Calculated properties

TiMoRu3Co3 [P4mm], at 6 GPa by r²SCAN => volume per atom 12.4 Å³/atom
ordered Si0.5Sn0.5 [Cm, no. 8], -0.75% [010] uniaxial strain by r²SCAN => volume per atom 26.7 Å³/atom
PbGe5 (lead germanide) [I-4m2, no. 119] by revTPSS => volume per atom 26.0 Å³/atom
NbWS4 (niobium tungsten sulfide) [P-6m2, no. 187] by vdW-DF-C09 => volume per atom 18.0 Å³/atom